Calculated properties

Compound & System & Theory & Remark & lg(k/s⁻¹) for the reaction starting from the adsorbed state, 250 °C \\
\hline
SiOCH, modeled as methylated amorphous SiO$_2$ with 2.8 Si-CH$_3$ and 1.4 OH per nm² & reaction O-H* + Ru(acac)2(CO)2 → O-Ru(acac)(CO)2* + Hacac (Ru(acac)2(CO)2 = bis(acetylacetonato)dicarbonylruthenium), 1.45 nm² cell, gas at 10 Pa & transition-state theory on HSE06-D3(BJ)//r2SCAN+rVV10 & r2SCAN+rVV10 missed its lab check on sticking probabilities; one patch of a glass that a learned potential made; the slab may have a lower form & 1.9 \\
amorphous Si$_3$N$_4$ with 4.3 NH$_2$ and 4.3 NH per 100 Å² of surface & reaction Mo(CO)6 → Mo(CO)5* + CO at a full inhibitor layer of pivalic acid (bound by tBuCOOH + NH2* → C5H9O2* + NH3; 3.4 per nm²), 1.16 nm² cell, gas at 10 Pa & transition-state theory on HSE06-D3(BJ)//r2SCAN+rVV10 & not checked against measurements; from a constrained structure, not a true saddle; its edge-sharing tetrahedra may be unusually reactive; one patch of a glass that a learned potential made; the slab has a lower form; with estimated vibrations & -48.5 \\